{"compound": "clean InN(0001) surface with indium adatoms in a (2×2) arrangement", "system": "neutral Mg atom on In's site, 1.30 nm² slab cell", "method": "rev-vdW-DF2//r2SCAN+rVV10", "remark": "r2SCAN+rVV10 missed its lab check; includes a rearrangement of the surface; its electronic state is in doubt; the polar slab has an unscreened field", "segregation energy from the fifth atomic layer to the top atomic layer (a site that bears an adatom) (negative if favourable) [eV]": -0.61}